First-principles data

Q: What does r2SCAN meta-GGA give for Ag<sub>3</sub>Mo<sub>3</sub>O<sub>9</sub>(AsO<sub>4</sub>) (P-1)?
A: The shortest As–O distance is 1.68 Å, the shortest Mo–O distance is 1.71 Å and the shortest Ag–O distance is 2.21 Å.

Task: estimate the r2SCAN meta-GGA result for WPt<sub>6</sub>Cu (P4/mmm).
Answer: average QTAIM atomic volume of W 12.3 Å^3, average QTAIM atomic volume of Pt 16.0 Å^3 and average QTAIM atomic volume of Cu 10.4 Å^3

Q: What does r²SCAN+rVV10 shifted to the HSE06 gap give for InSbS (C2/m)?
A: The refractive index at 589 nm for light polarized at 4° to a is 3.21, the refractive index at 589 nm for light polarized along b is 3.52 and the n(589 nm) nearly ⊥ ab is 3.88.

Task: estimate the r2SCAN meta-GGA result for Co<sub>4</sub>PtIn<sub>5</sub> (P4/mmm).
Answer: DOS at the Fermi level (SOC included) 0.45 per eV per atom

Task: estimate the r2SCAN meta-GGA result for the 99Ru Mössbauer spectrum of AcRu2B2 (Fddd).
Answer: Ru IS vs. Ru metal -0.02 mm/s, Mössbauer quadrupole coupling of ruthenium 1.04 mm/s, principal EFG component V<sub>zz</sub> at the Ru site 13.4 ×10²¹ V/m² and quadrupole asymmetry parameter for ruthenium 0.44

Q: What does r2SCAN meta-GGA give for HfPdGe (P2<sub>1</sub>/m)?
A: The DOS at the Fermi level (SOC included) is 0.22 per eV per atom.

Task: estimate the r²SCAN + spin-orbit coupling result for C<sub>15</sub>H<sub>9</sub>N (Fdd2).
Answer: spin splitting ΔE<sub>VB</sub> 0.00 meV and CB spin splitting 0.00 meV

Q: What does r2SCAN meta-GGA give for Sc5Co4Sn (P4/mmm)?
A: The total spin moment M<sub>spin</sub> with spin–orbit coupling (SOC) is 1.66 μB per formula unit.

Task: estimate the r2SCAN meta-GGA result for Na<sub>3</sub>RuO<sub>5</sub> (P3<sub>1</sub>21).
Answer: principal EFG component V<sub>zz</sub> at the Ru site 25.5 ×10²¹ V/m², quadrupole asymmetry parameter for ruthenium 0.72, absolute value of the nuclear quadrupole coupling constant of ruthenium 284 MHz and maximum ruthenium nuclear quadrupole resonance (NQR) frequency 78.6 MHz

Q: What does r2SCAN meta-GGA give for Li<sub>5</sub>YO<sub>4</sub> (P2/m)?
A: The number of electrons in occupied 4d states per Y atom is 1.3, the occupied Y 4d band centre relative to the VBM is -2.09 eV, the number of electrons in occupied 2p states per O atom is 5.3 and the occupied O 2p band centre relative to the VBM is -1.34 eV.

Task: estimate the r²SCAN+rVV10 result for NaCuNpTe3 (Cmcm).
Answer: electron effective mass m* 3.60 m_0

Task: estimate the r²SCAN+rVV10 result for Cs<sub>3</sub>TeF (Pm-3m).
Answer: average QTAIM atomic volume of Cs 37.5 Å^3, average QTAIM atomic volume of Te 64.5 Å^3 and average QTAIM atomic volume of F 15.6 Å^3